First-principles data

TiAg3 (space group P63/mmc), +1% biaxial strain in the (0001) plane | PBEsol+DMFT | largest lasting moment of a d shell in the paramagnet 0.885 μB | largest instantaneous moment of a d shell 1.864 μB | mass enhancement of the quasiparticles 1.678
HfTiVN3 (space group Imm2) | PBEsol+DMFT | largest lasting moment of a d shell in the paramagnet 1.598 μB | largest instantaneous moment of a d shell 2.252 μB | mass enhancement of the quasiparticles 3.609
Fe7Ga (space group Fm-3m, No. 225) | PBEsol+DMFT | largest lasting moment of a d shell in the paramagnet 1.741 μB | largest instantaneous moment of a d shell 2.348 μB | mass enhancement of the quasiparticles 4.536
Pt2Pd (space group I4/mmm, No. 139) | PBEsol+DMFT | largest lasting moment of a d shell in the paramagnet 0.086 μB | largest instantaneous moment of a d shell 0.772 μB | mass enhancement of the quasiparticles 1.042
RbMoTeO6 (space group P312, No. 149), -0.5% axial strain in the [0001] direction | PBEsol+DMFT | largest lasting moment of a d shell in the paramagnet 0.374 μB | largest instantaneous moment of a d shell 1.594 μB | mass enhancement of the quasiparticles 1.583
RhTaO4 (space group Cmmm, No. 65) | PBEsol+DMFT | largest lasting moment of a d shell in the paramagnet 0.000 μB | largest instantaneous moment of a d shell 1.005 μB
Mn3Fe5 (space group R32, No. 155) | PBEsol+DMFT | largest lasting moment of a d shell in the paramagnet 3.242 μB | largest instantaneous moment of a d shell 3.489 μB
MoZrSnSe6 (space group R3, No. 146) | PBEsol+DMFT | largest lasting moment of a d shell in the paramagnet 0.497 μB | largest instantaneous moment of a d shell 1.922 μB
ZrTiSi (space group I4/mmm, No. 139) | PBEsol+DMFT | largest lasting moment of a d shell in the paramagnet 0.301 μB | largest instantaneous moment of a d shell 1.659 μB | mass enhancement of the quasiparticles 1.232
CrFe2ZnN (space group P4/mmm) | PBEsol+DMFT | largest lasting moment of a d shell in the paramagnet 1.590 μB | largest instantaneous moment of a d shell 2.543 μB | mass enhancement of the quasiparticles 3.470
MnAgZnIn (space group P4mm, No. 99) | PBEsol+DMFT | largest lasting moment of a d shell in the paramagnet 3.314 μB | largest instantaneous moment of a d shell 3.483 μB
TiAl2 (space group Cmmm, No. 65) | PBEsol+DMFT | largest lasting moment of a d shell in the paramagnet 0.115 μB | largest instantaneous moment of a d shell 1.651 μB | mass enhancement of the quasiparticles 1.159
C15 TaV2 (space group Fd-3m, No. 227), -3% axial strain in the [110] direction | PBEsol+DMFT | largest lasting moment of a d shell in the paramagnet 0.218 μB | largest instantaneous moment of a d shell 1.868 μB | mass enhancement of the quasiparticles 1.182
Mg6NiPtPd4 (space group I4/mmm, No. 139), -0.8% axial strain in the [001] direction | PBEsol+DMFT | largest lasting moment of a d shell in the paramagnet 0.085 μB | largest instantaneous moment of a d shell 0.872 μB | mass enhancement of the quasiparticles 1.089
Rh2Ni2Mg3In (space group Fmmm), -3% biaxial strain in the (100) plane | PBEsol+DMFT | largest lasting moment of a d shell in the paramagnet 0.049 μB | largest instantaneous moment of a d shell 1.002 μB | mass enhancement of the quasiparticles 1.182
MoGeSi (space group F222) | PBEsol+DMFT | largest lasting moment of a d shell in the paramagnet 0.054 μB | largest instantaneous moment of a d shell 1.713 μB | mass enhancement of the quasiparticles 1.070
FeNi2Te4 (space group C2/m, No. 12), under 5 GPa pressure | PBEsol+DMFT | largest lasting moment of a d shell in the paramagnet 0.492 μB | largest instantaneous moment of a d shell 1.720 μB | mass enhancement of the quasiparticles 1.389
Cs2KMoBr3F3 (space group Fmm2, No. 42) | PBEsol+DMFT | largest lasting moment of a d shell in the paramagnet 2.867 μB | largest instantaneous moment of a d shell 3.006 μB
TaTi2W3 (space group P4/mmm, No. 123) | PBEsol+DMFT | largest lasting moment of a d shell in the paramagnet 0.149 μB | largest instantaneous moment of a d shell 1.597 μB | mass enhancement of the quasiparticles 1.055
W2Ru3Al3 (space group P-6m2) | PBEsol+DMFT | largest lasting moment of a d shell in the paramagnet 0.115 μB | largest instantaneous moment of a d shell 1.517 μB | mass enhancement of the quasiparticles 1.102
W2MoGeC4 (space group P3m1, No. 156), (11-20) biaxial strain, ε = -1% | PBEsol+DMFT | largest lasting moment of a d shell in the paramagnet 0.198 μB | largest instantaneous moment of a d shell 1.761 μB | mass enhancement of the quasiparticles 1.073
NiO (nickel oxide) (space group R-3m, No. 166), -0.75% axial strain in the [11-20] direction | PBEsol+DMFT | largest lasting moment of a d shell in the paramagnet 1.877 μB | largest instantaneous moment of a d shell 1.908 μB
TiMoSi (space group Ima2, No. 46) | PBEsol+DMFT | largest lasting moment of a d shell in the paramagnet 0.125 μB | largest instantaneous moment of a d shell 1.764 μB | mass enhancement of the quasiparticles 1.136
LaZrNi2Ge2 (space group P-3m1, No. 164) | PBEsol+DMFT | largest lasting moment of a d shell in the paramagnet 0.069 μB | largest instantaneous moment of a d shell 1.014 μB | mass enhancement of the quasiparticles 1.170
Ba2SrRuO6 (space group I4/m), -1.5% biaxial strain in the (001) plane, other dimensions held | PBEsol+DMFT (remark: not the ground state) | largest lasting moment of a d shell in the paramagnet 1.428 μB | largest instantaneous moment of a d shell 2.087 μB | mass enhancement of the quasiparticles 2.327
Co2AlRu3Cu2 (space group I4mm, No. 107) | PBEsol+DMFT | largest lasting moment of a d shell in the paramagnet 0.581 μB | largest instantaneous moment of a d shell 1.581 μB | mass enhancement of the quasiparticles 1.592
Co6SiGe2 (space group P-62m, No. 189) | PBEsol+DMFT | largest lasting moment of a d shell in the paramagnet 0.440 μB | largest instantaneous moment of a d shell 1.456 μB | mass enhancement of the quasiparticles 1.753
NaNbS2 (space group P-6m2, No. 187) | PBEsol+DMFT | largest lasting moment of a d shell in the paramagnet 0.000 μB | largest instantaneous moment of a d shell 1.657 μB
Nb3Au (space group Cmmm, No. 65) | PBEsol+DMFT | largest lasting moment of a d shell in the paramagnet 0.090 μB | largest instantaneous moment of a d shell 1.749 μB | mass enhancement of the quasiparticles 1.102
CdMn4Se4Te (space group Cm, No. 8), at the lattice parameters of CdZn4Se4Te | PBEsol+DMFT | largest lasting moment of a d shell in the paramagnet 4.753 μB | largest instantaneous moment of a d shell 4.779 μB
Re2FeSn3 (space group Cmmm, No. 65) | PBEsol+DMFT | largest lasting moment of a d shell in the paramagnet 1.956 μB | largest instantaneous moment of a d shell 2.353 μB | mass enhancement of the quasiparticles 3.252
BeMn4Se2Te3 (space group Cm, No. 8), at the lattice parameters of BeCd4Se2Te3 | PBEsol+DMFT | largest lasting moment of a d shell in the paramagnet 4.861 μB | largest instantaneous moment of a d shell 4.875 μB